Calculated properties

crystal & symmetry & case & functional & remark & result \\
\hline
Hg1 Se2 Sn1 & Cm, No. 8 & - & PBE+D3(BJ) & doubtful: the gap is so narrow that the bands may be crossed or inverted & calculated direct gap E_g,dir 0.407 eV \\
Hf1 Se8 Ti2 Zr1 & Pmm2, No. 25 & substitutional indium impurity at the titanium site (In_Ti) (site 1 of 2), 1 of 4 replaced & revPBE & doubtful & net spin magnetisation per cell 0.097 μ_B; largest single-site spin moment (m_max) 0.025 μ_B \\
ordered MoGe₀.₅Si₁.₅(010) surface & Amm2, No. 38 & 6.8 Å thick & PET-OMAD-S (machine-learned potential) & - & surface energy 2.04 J/m2 \\
HfCoSi & F-43m & Ta substituting for Hf, 1 in 8 & GGA-PBEsol & - & unit-cell parameter a 5.703 Å; mean dopant–neighbour distance over the 4 closest atoms 2.404 Å; per-atom volume change ΔV/V_0 -0.981 % \\